Calculated properties

formula; symmetry; case; functional; total energy per atom referenced to zero strain [meV atom⁻¹]; mean in-plane stress (negative in compression) [GPa]
ZrTiSi4; C2/m; +1% biaxial strain in the (010) plane, other dimensions held; PET-MAD-S 1.6 (machine-learned potential); 2.685; 2.708